- Zr diffusion along the coincidence interface between Cu (111) and the N-terminated (0001) face of WC-type TaN, 4:3 supercell match, relative rotation 30°, with the strain (-0.6% and -0.6%) applied to TaN: r2SCAN (remark: this method missed its lab check; an idealized interface) energy of Zr in the substitutional position above its ground-state configuration there 0.11 eV, energy of the Zr–vacancy complex on Cu sites above the most stable Zr configuration there 0.00 eV